Calculations on Cs4Fe5Ge4Si3O24 [P-1] with r²SCAN+U yield an E_f of -2.13 eV/atom.
With r²SCAN+rVV10, we obtain for Ni3Zr3As4 [I-43d, no. 220] an E_f of -0.96 eV/atom.
Calculations on V6Ni16Si7B [Fm-3m] (no spin) with r2SCAN yield an E_f of -0.52 eV/atom.
Calculations on CdAgLiSiS4 [I-4, no. 82] with r²SCAN+rVV10 yield an E_f of -0.85 eV/atom.
With r2SCAN, we obtain for NaSrCu2ScTiS6 [P21] an E_f of -1.54 eV/atom.
Calculations on CoSr2N2 [I4/mmm, no. 139] with r2SCAN yield an E_f of -0.69 eV/atom.
With r2SCAN, we obtain for AlCo6W [Fm-3m, no. 225] an E_f of 0.05 eV/atom.
Calculations on Ni12TaGe3 [P4/mmm, no. 123] with r2SCAN yield an E_f of -0.27 eV/atom.
Calculations on Li3Rh4AgCd4Sn4 [P-42m] with r²SCAN+rVV10 yield an E_f of -0.33 eV/atom.
With r2SCAN, we obtain for InRb7Br4F4 [R3m, no. 160] an E_f of -2.23 eV/atom.
Calculations on Sc2SrTe4 [Pnma, no. 62] with r²SCAN+rVV10 yield an E_f of -1.62 eV/atom.
With r2SCAN, we obtain for InTlHf12Ge4C6 [P-6, no. 174] an E_f of -0.83 eV/atom.